Computed values

- the reaction CH3CHCHCH2* → CH2CHCHCH2* + H* on Ru(0001): harmonic transition-state theory on optB88-vdW//rev-vdW-DF2 (remark: the same calculation in rev-vdW-DF2 missed its lab check on barriers) 200 °C forward rate constant, log10(k/s⁻¹) 9.4, 300 °C forward rate constant, log10(k/s⁻¹) 10.0, 400 °C forward rate constant, log10(k/s⁻¹) 10.4, log10 k$_b$ (s⁻¹ per site, unit coverages) at 300 °C 6.8
- single As_Si defect 1.5 Å beneath the Si-terminated IrSi(011) surface, lattice parameters b < a < c: BEEF-vdW on rescaled rev-vdW-DF2 geometries (remark: the same calculation in rev-vdW-DF2 missed its lab check on pure metals) substitutional impurity formation energy (μ_As set by gaseous AsH$_3$ minus 3/2 H$_2$, μ_Si by bulk solid Si) 0.26 eV
- interstitial O in amorphous In-Ga-Zn oxide (In:Ga:Zn = 1:3:2), at a site where it rests at charge 0 as a peroxide ion, with O bonded to Ga at 1.92 Å, Zn at 2.12 Å, and O bonded to Ga at 1.89 Å, Zn at 2.00 Å: DD-PBE0 (remark: a learned potential made the glass; not checked against measurements, and a related check on crystals missed; a single hole may be bound too weakly; one site in one model) acceptor level (0/1-) below E$_c$ 1.19 eV, double acceptor level (1-/2-) below E$_c$ 1.96 eV, acceptor level (0/1-) above E$_v$ 2.77 eV, double acceptor level (1-/2-) above E$_v$ 2.00 eV
- an adlayer of NH3 on Si-terminated NbSi2(10-12), 1.53 nm² cell: rev-vdW-DF2 (remark: the surface itself rearranges) work function at a coverage of 2.6 per nm² 3.25 eV, layer-averaged Bader charge of the adsorbates at a surface density of 2.6 nm⁻² 0.00 e, work function at a coverage of 3.9 per nm² 2.76 eV, layer-averaged Bader charge of the adsorbates at a surface density of 3.9 nm⁻² -0.02 e
- Mo1 P1 in P-6m2, free-standing (10-10) slab, 0.84 nm thick,, 6 atomic planes, asymmetric terminations, P-terminated upper surface with an ordered array of 9.7 H adatoms per nm², 300 K, current parallel to [1-210]: RPBE on rescaled r2SCAN geometries (remark: not checked against measurements) conductance per unit width in the ballistic limit 6.76 G₀/nm, ballistic Landauer conductance per cross-sectional area G/A 0.619 ×10¹⁵ S/m², per-area ballistic conductance ratio (G/A)/(G/A)_bulk 1.03, conductivity relative to bulk at the same constant relaxation time 0.612, ballistic conductance normalized to the clean-film value in the same crystallographic direction 0.880
- Ta in Im-3m, interstitial carbon diffusion, exposed to CH$_4$ and H$_2$ at 1 bar each, extrapolated from infinite dilution, ignoring compound formation: r2SCAN+rVV10 + harmonic transition-state theory on rescaled r2SCAN geometries and vibrations (remark: the same calculation in r2SCAN missed its lab check on diffusivities; beyond the dilute limit, so only a formal value) log₁₀[Φ/(atoms m⁻¹ s⁻¹)] at 100 °C 12.4, log₁₀[Φ/(atoms m⁻¹ s⁻¹)] at 400 °C 19.2, log₁₀[Φ/(atoms m⁻¹ s⁻¹)] at 800 °C 22.7
- the aqueous cleavage of the Si-O bond of Si(OH)3-OH by HF2⁻, 3 further explicit waters, etchant at 1 mol/L, associative path: PBE0-D3(BJ)/SMD//B3LYP-D4 (remark: this method missed its lab check) overall free-energy barrier ΔG‡ (25 °C, largest climb from the reactants or any earlier minimum) 52.2 kJ mol⁻¹, log10 of the Eyring rate constant per bond (s⁻¹) at 25 °C and 1 M etchant 3.6
- Si(111), with one H on each top Si atom, band of the antisymmetric Hf-N stretch of N bonded to two C and Hf (mixed with the rock of CH3 bonded to C; skeletal bend at N bonded to two C and Hf; one mode per cell) at the reacting site after the step Si-H* + Hf(NEtMe)4 → Si-Hf(NEtMe)3* + HNEtMe, 1.2 nm² cell: r2SCAN+rVV10 (remark: the product may have lower forms) average length of the bonds undergoing the stretching vibration 2.011 Å, bond-parallel Cartesian force constant k$_∥$ between the two bonded atoms 19.7 eV/Å², participation of the named motion in the band 32 %
- 2H-WSe$_2$, complex formed by selenium-site oxygen and interstitial hydrogen ($\mathrm{O_{Se}}$–$\mathrm{H_{i}}$), 2H polytype, at the measured lattice, charge +1, atom: W with 1 O at 2.19 Å and 5 Se at 2.51 to 2.53 Å, 2.2 Å from the defect: HSE06 ΔSCF on r2SCAN geometries (remark: such values missed their lab check, which had only other elements) W 4f core-level shift relative to the perfect crystal 0.70 eV
- N1 Zr1 in Fm-3m, Al solute, element-rich limits at μ$_i$ = μ$_i$(pure element) or where a vacancy formation energy reaches zero, other compounds neglected: PBEsol on r2SCAN geometries (remark: the same calculation in r2SCAN missed its lab check) Zr-rich equilibrium activation enthalpy of diffusion via V_Zr, with its most stable site as the zero of energy 6.88 eV, Q (V_N mechanism, equilibrium, Zr-rich, from the most stable site) 5.07 eV, Q (V_Zr mechanism, equilibrium, N-rich, from the most stable site) 3.90 eV, N-rich equilibrium activation enthalpy of diffusion via V_N, with its most stable site as the zero of energy 13.99 eV
- acetylacetonate detachment step on Al–Ni-terminated NiAl(110) (Al(CH$_3$CH(CH$_2$)CH$_3$)2(acac)* → Al(CH$_3$CH(CH$_2$)CH$_3$)2* + acac*), acac: acetylacetonate: r2SCAN+rVV10//rev-vdW-DF2 (remark: the same calculation in rev-vdW-DF2 missed its lab check; only an estimate, as no saddle converged) energy barrier for the surface reaction from the adsorbed initial state 1.12 eV, E$_{TS}$ − E(gas-phase reactant) -0.33 eV
- the intermediate in the aqueous oxidation of the Si-Ge bond of SiH(GeH3)F-GeH3 (a cluster model of SiGe) by peracetic acid, 3 further explicit waters, etchant at 1 mol/L, multistep oxidation; at this point: adduct: B3LYP-D4/C-PCM length of the Si–Ge bond to the leaving group 2.406 Å, Si–O distance to the incoming group 2.001 Å, new bond–leaving group bond angle 83 degrees
- an isolated pair of neutral C and Ga atoms, lowest electronic state found, relative to the separate atoms: scalar-relativistic MP2 (remark: not checked against measurements) interaction potential at an internuclear distance of 0.125 Å 8950.1 eV, interaction potential at an internuclear distance of 0.15 Å 6461.4 eV, interaction potential at an internuclear distance of 0.2 Å 3660.5 eV, interaction potential at an internuclear distance of 0.25 Å 2270.3 eV, interaction potential at an internuclear distance of 0.3 Å 1517.6 eV, interaction potential at an internuclear distance of 0.35 Å 1068.7 eV
- the reaction SiIN(C(CH3)(NCH3))(CH3)* → Me-amd* + SiI* on Si-terminated NiSi2(111), Me-amd: N,N'-dimethylacetamidinate: rev-vdW-DF2 (remark: not checked against measurements) surface reaction energy ΔE, each adsorbate in its own cell 0.01 eV
- the reaction SiH3SiH2SiH2* → SiH2SiH2* + SiH3* on Ni/Si-terminated NiSi(111): r2SCAN+rVV10//rev-vdW-DF2 (remark: the same calculation in rev-vdW-DF2 missed its lab check) energy barrier for the surface reaction from the adsorbed initial state 0.48 eV
- magnesium on hafnium's site in a stack of monoclinic HfO$_2$(010) sandwiched between TiN(001) electrodes, distance to the outermost electrode plane 3.2 Å, interface 1, in HfO$_2$ (monoclinic), coordination 7 O, sheet density 9.4×10¹³ cm⁻²: r2SCAN (remark: one site in one model) number of electrons the electrode gains from the defect, from Bader analysis -0.88, length of the shortest bond formed by the Mg atom, with O 1.92 Å, Bader charge on Mg 1.77 e